First-principles data

We ran SevenNet-l3i5 (machine-learned potential) on AlAsO4 [P3221] and found that its Voigt–Reuss–Hill shear modulus is 24.15 GPa, its VRH Young's modulus is 57.40 GPa, its C11 is 51.56 GPa, its C12 is 14.51 GPa, its C13 is 17.72 GPa and its C33 is 79.59 GPa.
We ran DFT (PBEsol) on Cu10HfSr [P6/mmm] and found that its Voigt–Reuss–Hill shear modulus is 46.38 GPa, its VRH Young's modulus is 123.7 GPa, its C11 is 178.7 GPa, its C12 is 91.64 GPa, its C13 is 91.87 GPa and its C33 is 213.1 GPa.
When HfWSiC [Pmmm] is calculated with PET-OMAD-S (machine-learned potential), the Voigt–Reuss–Hill shear modulus is 85.95 GPa, the VRH Young's modulus is 224.7 GPa, the Poisson's ratio (Hill) is 0.307, the longitudinal sound velocity vl (polycrystalline) is 5.098 km s⁻¹, the shear sound speed (polycrystalline) is 2.689 km s⁻¹ and the Debye temperature derived from elastic moduli is 370.9 K.
We ran rigid-ion Morse (force field) on SnTiCa2O6 [Pmm2] (remark: doubtful) and found that its Voigt–Reuss–Hill shear modulus is 99.31 GPa, its VRH Young's modulus is 248.6 GPa, its Poisson's ratio (Hill) is 0.251, its longitudinal sound velocity vl (polycrystalline) is 8.003 km s⁻¹, its shear sound speed (polycrystalline) is 4.612 km s⁻¹ and its Debye temperature derived from elastic moduli is 662.5 K.
We ran SevenNet-l3i5 (machine-learned potential) on ZnCr4GeC2 [P-6m2] and found that its Voigt–Reuss–Hill shear modulus is 50.25 GPa, its VRH Young's modulus is 135.6 GPa, its C11 is 222.7 GPa, its C12 is 107.2 GPa, its C13 is 110.2 GPa and its C33 is 253.2 GPa.
We ran PET-MAD-S 1.6 (machine-learned potential) on Sc2YN3 [P-3m1] and found that its Voigt–Reuss–Hill shear modulus is 144.1 GPa, its VRH Young's modulus is 337.4 GPa, its C11 is 355.5 GPa, its C12 is 78.66 GPa, its C13 is 72.24 GPa and its C33 is 382.0 GPa.
We ran PET-OMat-S (machine-learned potential) on Co3TaZr2 [Cm] and found that its Voigt–Reuss–Hill shear modulus is 28.10 GPa, its VRH Young's modulus is 79.30 GPa, its Poisson's ratio (Hill) is 0.411, its longitudinal sound velocity vl (polycrystalline) is 4.445 km s⁻¹, its shear sound speed (polycrystalline) is 1.727 km s⁻¹ and its Debye temperature derived from elastic moduli is 232.0 K.
We ran GFN1-xTB (tight binding) on Ge3Sn [Cm] and found that its Voigt–Reuss–Hill shear modulus is 28.93 GPa, its VRH Young's modulus is 75.99 GPa, its Poisson's ratio (Hill) is 0.313, its Vickers hardness HV from an empirical formula is 4.369 GPa, its longitudinal sound velocity vl (polycrystalline) is 4.463 km s⁻¹ and its shear sound speed (polycrystalline) is 2.327 km s⁻¹.
When Ga3NAs2 [P3m1] is calculated with PET-OMAD-S (machine-learned potential), the Voigt–Reuss–Hill shear modulus is 36.22 GPa, the VRH Young's modulus is 94.69 GPa, the C11 is 126.5 GPa, the C12 is 62.69 GPa, the C13 is 47.05 GPa and the C33 is 172.7 GPa.
When ZnMgSe2 [P3m1] is calculated with vdW-DF2, the Voigt–Reuss–Hill shear modulus is 20.19 GPa, the VRH Young's modulus is 52.18 GPa, the C11 is 68.78 GPa, the C12 is 30.34 GPa and the C13 is 23.87 GPa.
When zinc-blende SiSn is calculated with LAK, the Voigt–Reuss–Hill shear modulus is 43.32 GPa, the VRH Young's modulus is 105.0 GPa, the C11 is 103.2 GPa, the C12 is 39.39 GPa and the C44 is 53.17 GPa.
When Hf2N2O [Cmc2_1] (cell parameters taken from Ti2N2O) is calculated with DFT (PBEsol), the Voigt–Reuss–Hill shear modulus is 34.42 GPa, the VRH Young's modulus is 96.64 GPa, the Poisson's ratio (Hill) is 0.404, the longitudinal sound velocity vl (polycrystalline) is 5.110 km s⁻¹, the shear sound speed (polycrystalline) is 2.050 km s⁻¹ and the Debye temperature derived from elastic moduli is 272.9 K.
We ran DFT-LDA on β-anhydrous magnesium chloride [P-3m1] and found that its Voigt–Reuss–Hill shear modulus is 15.38 GPa, its VRH Young's modulus is 38.84 GPa and its Poisson's ratio (Hill) is 0.263.
Experimentally, GeO2 (amorphous) has a Young's modulus of 43 GPa. Experimentally, GeO2 (amorphous, vitreous) has a shear modulus of 18.9 GPa (77 K). When α-cristobalite germanium oxide [P4_12_12] is calculated with CHGNet 0.3.0 (machine-learned potential), the Voigt–Reuss–Hill shear modulus is 20.50 GPa, the VRH Young's modulus is 45.57 GPa, the C11 is 49.28 GPa, the C12 is 5.34 GPa, the C13 is 9.75 GPa and the C33 is 30.35 GPa.
When SrS [Fm-3m] (on the lattice of SrSe) is calculated with PET-MAD-S 1.6+D3(BJ) (machine-learned potential), the Voigt–Reuss–Hill shear modulus is 29.25 GPa, the VRH Young's modulus is 69.04 GPa, the C11 is 75.30 GPa, the C12 is 16.27 GPa, the C44 is 29.08 GPa and the Poisson's ratio (Hill) is 0.180.
When SnK4S4 [P-43m] is calculated with DFT (PBE), the Voigt–Reuss–Hill shear modulus is 7.80 GPa, the VRH Young's modulus is 20.18 GPa, the C11 is 29.16 GPa, the C12 is 9.80 GPa and the C44 is 6.75 GPa.